With rev-vdW-DF2, we obtain for RuCp2 adsorbed on Ru(0001) precovered with 10.1 O per nm² (1.59 nm² cell) (remark: this method missed its lab check on clean surfaces; includes a transfer of charge that depends on the cell, and is probably overstated; it binds differently on the clean surface) a change in adsorption energy from the clean surface (positive if weaker) of 0.29 eV.
With HSE06, we obtain for a Si self-interstitial in β-Si₃N₄ (charge -3, spin 1/2, about C3h symmetry, nucleus: Si with 3 Si at 2.34 Å, part of the defect and with the most spin) a net spin on the atom (in its Voronoi cell) of 0.660 electrons, a net s spin on the atom (in its PAW sphere) of 0.010 electrons, a net p spin on the atom (in its PAW sphere) of 0.229 electrons and a net d spin on the atom (in its PAW sphere) of -0.002 electrons.
With DD-PBE0, we obtain for an interstitial N2 molecule in amorphous In-Ga-Zn oxide (In:Ga:Zn = 1:1:4) (Fermi level at the conduction band minimum, against N2 gas) (remark: a learned potential made the glass; not checked against measurements; without dispersion) a standard deviation over sites beside voids of the formation energy (charge 0) of 0.36 eV.
Calculations on Σ3 (111) symmetric tilt boundary with [11̄0] tilt axis in face-centered cubic iridium with RPBE (remark: not checked against measurements) yield a work of separation of 4.03 J/m².
With LDA, we obtain for an AcBbA BcCaB-stacked α-In₂Se₃ bilayer with the fourfold-coordinated sides facing inward (under a vertical pressure of 8 GPa, sites lettered from the bottom, anions in capitals) (remark: not checked against measurements; a layer's own planes slip at some shifts, so it may keep its form only by symmetry; the stacking is a saddle in r2SCAN+rVV10 once the layers' own planes may shear) an interlayer spacing between the facing atomic planes of 2.304 Å, an electrostatic potential step (vacuum above minus below) of -21.9 mV, an interlayer shear mode of rigid layers of 29.5 cm-1, an interlayer breathing mode of rigid layers of 49.0 cm-1 and a mean electrostatic potential at the upper layer's atoms minus the lower's of -13.6 mV.
With ωB97X-D3(BJ), we obtain for gaseous WF5(NCO)⁻ (doublet, anion of: pentafluoro(isocyanato)tungsten) a Hirshfeld charge on the W atom of 0.72 e, a least positive Hirshfeld charge on one F atom of -0.29 e, a most positive Hirshfeld charge on one F atom of -0.22 e, a Hirshfeld charge on the isocyanato ligand of -0.42 e, a Hirshfeld spin population on the W atom of 0.76 and a lowest Hirshfeld spin population on one F atom of 0.00.
Calculations on Y,Si-codoped polar orthorhombic (Pca2_1) ZrO₂ with Y on 12.5% and Si on 6.25% of the cation sites and compensating vacancies on 3.12% of the O sites (stress-free, one quasi-random Zr26Y4Si2O62 cell, uniform polarization reversal with oxygen crossing the cation planes, through Pbcm) with r²SCAN+rVV10 yield a mean travel of the anions relative to the cations of 0.843 Å and an effective charge of an anion over its travel of -2.00 e.
Calculations on amorphous In-Ga-Zn oxide (In:Ga:Zn = 5:1:3) with HISS (remark: a learned potential made the glass; larger cells give narrower gaps) yield a computed gap with tail states of 3.05 eV.
Calculations on dissociation of adsorbed HF into F* and H* on Mo(110) at a F precoverage of 7.1 nm⁻² (1.12 nm² cell) with rev-vdW-DF2 (remark: this method missed its lab check on clean surfaces' barriers) yield an energy of the transition state less that on the clean surface, both relative to the gas of 0.40 eV.
With PBEsol on HSE06 geometries, we obtain for Mn on Si's site in 4H-SiC (P63mc) (4H polytype, charge +1, spin 1, on the hexagonal site of Si, about C3v symmetry, nucleus: Si with 4 C at 1.87 to 1.90 Å, 3.11 Å from the atom with the most spin, mean of 3 alike) (remark: may be spin-contaminated) a net spin on the atom (in its Voronoi cell) of 0.011 electrons.
With r²SCAN, we obtain for halite-structured GaN with a cation-site Be occupancy of 8.33% and an anion-site O occupancy of 8.33% (stress-free, one quasi-random Ga44Be4N44O4 cell) (remark: the same calculation in r2SCAN+rVV10 missed its lab check) an energy relative to the wurtzite phase of 880.9 meV per formula unit.
Calculations on a C atom (bonded to H and 2 C, and to Si of the surface; one of 2 alike) of intact adsorbed benzotriazole on bare Si(100) slab with p(2×2) dimer buckling (coverage 0.85 per nm²) with r²SCAN on r²SCAN+rVV10 geometries yield a Bader charge of C (ground state) of -0.43 e, a Bader charge of C (with the core hole, counting its charge) of -1.23 e, an adsorbate's gain of Bader electrons with the core hole (which overstates the charge transfer) of 0.37 and a range of the initial-state C 1s shifts over the like atoms (highest less lowest) of 0.16 eV.
Calculations on the cleavage of the Si-N bond in Si(NH₂)₃-NHSi(OH)₃ (a Si3N4 model cluster) by aqueous F⁻ (3 further explicit waters, etchant at 1 mol/L, associative path) with PBE0-D3(BJ)/SMD//B3LYP-D4 (remark: this method missed its lab check; the change with temperature is unreliable; ωB97M-V's Si-N barriers are far below those from measured etch rates) yield a log10 of the Eyring rate per bond in s⁻¹ (80 °C, 1 mol/L of etchant) of 3.4.
With PBE0-D3(BJ)//ωB97X-D3(BJ), we obtain for the gas-phase dissociative electron attachment e⁻ + Rh(Me-amd)(cod) → Rh(cod)⁻ + Me-amd (Me-amd: N,N'-dimethylacetamidinato, cod: 1,5-cyclooctadiene) (remark: not checked against measurements; a ground state's spin is unsure) a thermochemical threshold energy at 0 K of 3.75 eV.
With ωB97X-D3(BJ), we obtain for gaseous InMe2(GeH3)⁺ (doublet, cation of: (germyl)dimethylindium) a In-C distance (center to ligand) of 2.098 Å, a In-Ge distance of 2.897 Å, a C-In-C angle of 162 degrees, a smallest C-In-Ge angle of 98 degrees and a largest C-In-Ge angle of 100 degrees.
With DD-RSH-CAM, we obtain for Re incorporated on the Mg sublattice in rock-salt MgO (remark: spin-orbit coupling matters here, and is left out; less sure for a partly filled d or f shell; the carriers may be the host's own; a charge may not be stable; the host's gap may be too wide) a transition level above valence band (+4/+3) of 1.30 eV and a transition level below conduction band (+4/+3) of 7.23 eV.